## (010)-oriented TiNbSi4 surface (Amm2, orthorhombic), slab thickness = 7.0 Å
DFT (PBEsol) results
surface energy: 2.06 J/m2

## La2LuScO6 (Pm, monoclinic)
HSEsol results
theoretical largest energy gap near the Fermi level: 4.873 eV
theoretical HOMO-LUMO energy gap ΔE_HL: 4.873 eV

## (10-10)-oriented hexagonal zinc selenide surface, slab thickness = 7.0 Å
HSE06@PBE results
conduction band minimum below the vacuum level: 3.66 eV
experiment: ZnSe (F-43m): electron affinity 4.09 eV (approximate value)

## TiAu2, film, in (001) orientation,, thickness ≈ 13 Å, Hg substituted for the outermost Au
LDA (VWN) results
remark: doubtful
net magnetization: 0.08 μ_B/atom

## Cd4Mg4Se3Te5 (Pm, monoclinic)
HSE06@PBE results
theoretical bandgap energy: 1.85 eV

## ZrNb2TaSi8 (C222), neutral Si vacancy (next to 3 Nb, 9 Si and 2 Zr), 36-atom cell
DFT (PBE) results
avg. 1NN radial relaxation around the defect (+ outward, − inward): -0.031 Å
maximum host-atom displacement: 0.164 Å

## Cd4TeSe3 (P63mc)
r2SCAN+D4 results
remark: doubtful: it includes the strain energy of another functional's geometry
mixing energy relative to CdTe and CdSe in the P63mc structure: 7.080 meV atom⁻¹

## (11-20)-oriented InGa2Al2Sb5 surface (R3m, rhombohedral), slab thickness = 6.7 Å
r2SCAN meta-GGA results
IP: 4.94 eV

## In2AlP3 (P3m1, trigonal), neutral phosphorus vacancy defect (next to 3 Al and 1 In), 24-site supercell, all Δμ = 0 relative to the elemental phases
MACE-MPA-0 (machine-learned potential) results
energy of formation: 2.85 eV

## Ga2AlAsSb2 (P3m1, trigonal)
DFT (PBE) results
enthalpy of formation: -0.21 eV atom⁻¹

## Bi2SbAsSeTe5 (Pm)
DFT-LDA results
remark: doubtful: it includes the strain energy of another functional's geometry
enthalpy of formation: -0.13 eV atom⁻¹

## Li4PdCdIn2 (R3m), Mg substituting for Cd, 1 in 4
DFT (PBE) results
energy of substitution: 0.29 eV

## ordered WTe1.5S0.5, 2D form
revPBE results
remark: doubtful
conduction band minimum below the vacuum level: 3.14 eV

## Y2ScInN4 (P2/m), Hf substituting for Y (site 1 of 2), 1 in 8
DFT (PBEsol) results
cell length a: 5.721 Å
cell length b: 3.330 Å
cell length c: 5.781 Å
average distance from the dopant site to its 6 nearest neighbors: 2.262 Å
relative change in volume per atom: -1.503 %

## WP2 (tungsten diphosphide) (C2/m, monoclinic)
DFT (PBEsol) results
shortest nearest-neighbor distance: 2.187 Å

## monoclinic CoSb2 (P21/c)
PET-OMat-S (machine-learned potential) results
atomic volume: 20.4 Å3/atom